Calculated properties

## Ir(111), with a quarter layer of O in fcc hollows (2×2), recoil ejection of IrO from the surface, kick along the outward normal to the group IrO as a whole with ligands that it shared with its neighbours, which has 9 Ir-Ir and 2 O-Ir bonds to the surface and whose Ir lies 1.22 Å below the highest atom, 1.02 nm² cell at 0 K
r2SCAN molecular dynamics results
remark: this method missed its lab check on differences between elements' cohesive energies; the threshold for a recoil of one of its atoms alone could be quite different
threshold recoil energy: 9.65 eV
ratio of the threshold recoil energy to the frozen-atom removal energy: 0.96

## [Cr(NH2OH)2(H2O)4]3+ cation in aqueous media, octahedral, quartet, ligand bound by 2 O on N, protonated at amine N ×2; ligand, in any protonation state: hydroxylamine
B3LYP-D4/C-PCM with 12 explicit outer waters results
mean bond length from Cr to the ligand's O on N: 1.956 Å
mean bond length from Cr to water: 2.017 Å
number of hydrogen bonds donated to the outer waters: 10
number of hydrogen bonds accepted from the outer waters: 2

## HfS2 in space group P-3m1 doped to 6.2×10²⁰ cm⁻³ with Nb on the Hf sublattice (4.17% of sites), bulk layered crystal, periodic array of neutral dopants, at the undoped r2SCAN+rVV10 lattice, site symmetry 2/m, no spin-orbit coupling
TASK on r2SCAN+rVV10 geometries results
remark: not checked against measurements
calculated band gap of the undoped host: 1.941 eV

## zero-bias MIM junction of FE HfO2(111) (Pca2_1) with Ru(0001) on both sides, 6 cation planes thick, hcp Ru strained to fit the film, abrupt single-domain model, polarization counted from cubic fluorite, with 1/2 O added for each outermost cation at its top interface, at the bottom electrode
RPBE on r2SCAN+rVV10 geometries results
remark: the same calculation in r2SCAN+rVV10 missed its lab check; includes any change in the interface's bonding
change in the electron barrier on polarization switching (pointing away from the electrode minus toward it): -0.11 eV

## Mo3Si (Pm-3n), N at an interstitial site (N_i), most stable site, N next to 1 Si and 2 Mo, N taken from NH3 with release of H2
PBEsol on rescaled r2SCAN geometries results
remark: not checked against measurements
solution energy (without zero-point energy): 3.37 eV
solution energy (with zero-point energy from r2SCAN): 2.97 eV

## isolated slab with 6 metal-atom layers built from bulk P21/c ZrO2 in the (001) orientation, 2×1 cell, bare, doped with 1 Ba for Zr and 1 O vacancy per 54 Å² cell, dopants in the middle layers
LDA on r2SCAN+rVV10 geometries results
remark: not checked against measurements; the doped film is only metastable
solution energy (taking up rock-salt BaO and giving off monoclinic ZrO2): 1.009 eV per Ba
magnitude of the change on doping in the vacuum-level step: 0.59 eV

## lattice diffusion of Ge in Rh
r2SCAN results
remark: this method missed its lab check
migration barrier of the pair of substitutional Ge and a vacancy on Rh sites: 1.48 eV

## Ta(CH3)3Cl2* + H* → Ta(CH3)3Cl* + HCl* on the N-terminated ε-TaN(10-11) surface
RPBE//rev-vdW-DF2 results
remark: a much lower path may exist; only an estimate, as no saddle converged; a reactant or product has no intact minimum
activation barrier from the separately adsorbed reactants: 2.58 eV

## low-cristobalite SiO2(101) (single-silanol coverage: 4.9 nm⁻²), band of the bend of OH bonded to Si (mixed with the Si-O stretch of OH bonded to Si; 2 modes per cell) at the reacting site after the step O-H* + Si(nPr)Cl3 → O-SiCl3* + C3H8, 1.6 nm² cell
r2SCAN+rVV10 results
remark: not checked against measurements; the product may have lower forms
infrared intensity (per cell, field normal to the surface): 180 km/mol

## Ni(111) clean surface, reaction Ti(NMe2)4 → Ti(NMe2)3* + NMe2* (dissociative adsorption), 0.83 nm² cell
rev-vdW-DF2//r2SCAN+rVV10 results
remark: r2SCAN+rVV10 missed its lab check on barriers; crowded by its periodic images
activation barrier (from the adsorbed state): 0.49 eV
transition-state energy (relative to the separated reactants): -1.46 eV
reverse barrier: 0.44 eV
overall barrier (largest rise from any state to a later one): 0.49 eV

## diamond cubic Si (Fd-3m), Pt on Si's site next to Sn on Si's site, charge -1, spin 1/2, about C1 symmetry, nucleus: Pt with 3 Si at 2.31 Å and 1 Sn at 2.56 Å, part of the defect and with the most spin
DD-PBE0 on HSE06 geometries results
remark: sensitive to the k-mesh
net spin on the atom (in its Voronoi cell): 0.208 electrons

## the reaction CH2C(O)CHCCH* → CH2CCHCCH* + O* on Al/Ir-terminated IrAl(110) precovered with 11.7 Al per nm², 1.02 nm² cell
RPBE//rev-vdW-DF2 results
remark: the surface itself rearranges
activation barrier from the adsorbed reactant: 1.33 eV

## a Ga dangling bond (backed by three N) near the interface of SiO2 on the polar faces of GaN, 0.7 Å into the GaN from interface 1, the Ga face, (0001), of GaN against SiO2, total charge 0, reaction: among the atoms of Ga-H + HF, a step that breaks Ga-H and F-H and forms Ga-F, Ga-H and H-H
HISS + transition-state theory with a kT/h prefactor results
remark: one path at one site in one model; a more direct path may be much lower; an end point may not be fully relaxed; the path dips below its start; r2SCAN's zero-point terms may not suit the hybrids; not checked against measurements
log10 of the zero-point-corrected forward rate per second (at 125 °C): 10.7
log10 of the zero-point-corrected forward rate per second (at 400 °C): 11.8

## wurtzite AlN (P63mc), Li on Al's site, net spin 2 μB at charge 0 and 1 μB at charge -1
DD-r2SCAN results
transition level above valence band (0/-1): 1.63 eV
transition level below conduction band (0/-1): 5.02 eV

## hydrogen loss from adsorbed CH3CH2CH2 (CH3CH2CH2* → CH3CHCH2* + H*) on the Mo/Si-terminated (110) slab of tetragonal MoSi2
RPBE//rev-vdW-DF2 results
remark: not checked against measurements
reaction energy (each species adsorbed separately): 0.30 eV

## Ge(001)-(2×1)-H surface, reaction SiH3CH3(g) + H* → SiH2CH3* + H2(g) (exchange with a surface group; the two bonds swap partners) at a surface Ge atom, 2.56 nm² cell
transition-state theory on RPBE//r2SCAN+rVV10 results
remark: not checked against measurements
log10 of the rate of crossing the barrier in s⁻¹ (from the gas at 1 Torr, per free site, 300 °C): -19.5
log10 of the rate of crossing the barrier in s⁻¹ (from the gas at 1 Torr, per free site, 400 °C): -16.1
log10 of the rate of crossing the barrier in s⁻¹ (from the gas at 1 Torr, per free site, 500 °C): -13.7